DFT results

transition-state theory on ωB97M-V//r2SCAN+rVV10 gives the reaction [C4H12NSi]* + Ru(C6H6)(chd) → [C4H12NSi]Ru(C6H6)* + chd (Ru(C6H6)(chd) = (benzene)(1,3-cyclohexadiene)ruthenium) at a full inhibitor layer of bis(dimethylamino)dimethylsilane (bound by SiMe2(NMe2)2 + H* → SiC4H12N* + C2H7N; 2.1 per nm²) on amorphous SiO₂ surface with an OH density of 4.1 nm⁻² (in-plane cell area 1.45 nm², pressure of the gas 10 Pa) (remark: not checked against measurements; from a constrained structure, not a true saddle; one patch of a glass that a learned potential made; the separated products may be too high; the slab has a lower form; the true top may be higher; with estimated vibrations) a log10 of the net rate per site in s⁻¹, ignoring competing reactions (150 °C) of -30.7, a log10 of the net rate per site in s⁻¹, ignoring competing reactions (250 °C) of -25.2 and a log10 of the net rate per site in s⁻¹, ignoring competing reactions (350 °C) of -21.3.
transition-state theory on HSE06-D3(BJ)//r2SCAN+rVV10 gives the reaction O-H* + Hf(MeCp)2Me2 → O-Hf(MeCp)2Me* + CH4 (Hf(MeCp)2Me2 = dimethylbis(methylcyclopentadienyl)hafnium) on amorphous HfO₂ surface with an OH density of 6.7 nm⁻² (in-plane cell area 1.19 nm², pressure of the gas 10 Pa) (remark: r2SCAN+rVV10 missed its lab check on sticking probabilities; a higher saddle may lie on the way; an approximate top, which may be no true saddle; crowded by its periodic images; one patch of a glass that a learned potential made) a log10 of the net rate per site in s⁻¹, ignoring competing reactions (150 °C) of -1.1, a log10 of the net rate per site in s⁻¹, ignoring competing reactions (250 °C) of 1.2, a log10 of the net rate per site in s⁻¹, ignoring competing reactions (350 °C) of 1.6 and a log10 of the net rate per site in s⁻¹, ignoring competing reactions (450 °C) of 1.0.
transition-state theory on optB88-vdW//r2SCAN+rVV10 gives the reaction Mo(CO)6 → MoC6O6(NH2)* (in which the surface's Si-N bond parts, with what it took from the surface in brackets) at a full inhibitor layer of trichloro(propyl)silane (bound by Si(nPr)Cl3 + H* → SiC3H7Cl2* + HCl; 2.6 per nm²) on amorphous Si₃N₄ surface with 4.3 NH₂ nm⁻² and 4.3 NH nm⁻² (in-plane cell area 1.16 nm², pressure of the gas 10 Pa) (remark: not checked against measurements; a higher saddle may lie on the way; an unconfirmed saddle; its edge-sharing tetrahedra may be unusually reactive; one patch of a glass that a learned potential made; the product can fall back, so it assumes a further step that takes 1 s; the slab has a lower form; with estimated vibrations) a log10 of the net rate per site in s⁻¹, ignoring competing reactions (150 °C) of -31.2, a log10 of the net rate per site in s⁻¹, ignoring competing reactions (250 °C) of -26.1 and a log10 of the net rate per site in s⁻¹, ignoring competing reactions (350 °C) of -24.0.
transition-state theory on rev-vdW-DF2//r2SCAN+rVV10 predicts that the reaction Mo(CO)6 → Mo(CO)5* + CO at a full inhibitor layer of acetic acid (bound by AcOH + OH* → C2H3O2* + H2O; 5.4 per nm²) on amorphous Al₂O₃ surface with an OH density of 7.2 nm⁻² (in-plane cell area 1.11 nm², pressure of the gas 10 Pa) (remark: not checked against measurements; a surface atom is drawn up, over an unknown barrier; an unconfirmed saddle; one patch of a glass that a learned potential made; the reference layer relaxed to a lower form; the slab has a lower form; with estimated vibrations) has a log10 of the net rate per site in s⁻¹, ignoring competing reactions (150 °C) of -27.1, a log10 of the net rate per site in s⁻¹, ignoring competing reactions (250 °C) of -21.9 and a log10 of the net rate per site in s⁻¹, ignoring competing reactions (350 °C) of -18.3.
transition-state theory on rev-vdW-DF2//r2SCAN+rVV10 gives the reaction HfCl4 → HfCl3* + Cl* at a full inhibitor layer of (dimethylamino)dimethyl(octyl)silane (bound by SiMe2(nOct)(NMe2) → SiC11H26N* + CH3*; 1.3 per nm²) on clean W(110) (in-plane cell area 1.48 nm², pressure of the gas 10 Pa) (remark: not checked against measurements; from a constrained structure, not a true saddle; the product can fall back, so it assumes a further step that takes 1 s; the top may be a constrained point on the way into the layer; with estimated vibrations) a log10 of the net rate per site in s⁻¹, ignoring competing reactions (150 °C) of -3.2, a log10 of the net rate per site in s⁻¹, ignoring competing reactions (250 °C) of -2.8 and a log10 of the net rate per site in s⁻¹, ignoring competing reactions (350 °C) of -4.1.
transition-state theory on optB88-vdW//r2SCAN+rVV10 predicts that the reaction [C6H15O3Si]* + RuCp2 → C5H5* + [C6H15O3Si]Ru(C5H5)* (RuCp2 = bis(cyclopentadienyl)ruthenium) at a full inhibitor layer of trimethoxy(propyl)silane (bound by Si(nPr)(OMe)3 → SiC6H15O3* + ½ H2; 1.9 per nm²) on clean Ru(0001) (in-plane cell area 1.57 nm², pressure of the gas 10 Pa) (remark: not checked against measurements; a structure isn't fully relaxed; from a constrained structure, not a true saddle; the final products' energy is unknown; with estimated vibrations) has a log10 of the net rate per site in s⁻¹, ignoring competing reactions (150 °C) of -43.4, a log10 of the net rate per site in s⁻¹, ignoring competing reactions (250 °C) of -35.2 and a log10 of the net rate per site in s⁻¹, ignoring competing reactions (350 °C) of -29.6.